Within DFT (PBE), Fe6Co5Ni (Pmmm) is found to have a density of states within about 0.4 eV of the Fermi level of 0.853 states/eV per atom, a spin polarisation near the Fermi level of -62.19 % and a largest spin moment on one atom of 2.748 μB.

Within GFN1-xTB (tight binding), NbW2MoSe8 (P-6m2, no. 187) (-3% biaxial strain in the (0001) plane) is found to have a density of states within about 0.4 eV of the Fermi level of 0.308 states/eV per atom, an energy relative to the unstrained cell of 18.30 meV/atom and a mean in-plane stress, positive in tension of -5.434 GPa.

Within DFT (PBEsol), Ni3Sb2PBr (C2, no. 5) (+2.25% uniaxial strain along [100]) is found to have a density of states within about 0.4 eV of the Fermi level of 0.518 states/eV per atom.

NbTi3O8 (P2/m, no. 10) (+1% biaxial strain in the (010) plane) was studied in rSCAN (remark: doubtful), where its density of states within about 0.4 eV of the Fermi level equals 0.304 states/eV per atom.

Within DFT (PBEsol), ScCdSi (P-6m2, no. 187) is found to have a density of states within about 0.4 eV of the Fermi level of 0.456 states/eV per atom.

Within DFT (r2SCAN), Hf2Ti2AlN3 (P63/mmc, no. 194) (+2% biaxial strain in the (0001) plane) is found to have a density of states within about 0.4 eV of the Fermi level of 0.292 states/eV per atom and a mean in-plane stress, positive in tension of 7.609 GPa.

Within optB88-vdW, Al3B5P8 (P3m1, no. 156) is found to have a density of states within about 0.4 eV of the Fermi level of 0.208 states/eV per atom.

Within GFN1-xTB (tight binding), SnSi7C4Ge4 (P3m1) (+0.8% biaxial strain in the (0001) plane) is found to have a density of states within about 0.4 eV of the Fermi level of 0.073 states/eV per atom, an energy relative to the unstrained cell of 1.331 meV/atom and a mean in-plane stress, positive in tension of 1.595 GPa.